Computed values

[r2SCAN meta-GGA] WCo2Al3 [P4/mmm, tetragonal]: density of states within about 0.2 eV of the Fermi level = 0.563 states/eV per atom, elastic constant C11 = 372.9 GPa, elastic constant C12 = 73.14 GPa, elastic constant C13 = 189.1 GPa, elastic constant C33 = 183.7 GPa, elastic constant C44 = 135.1 GPa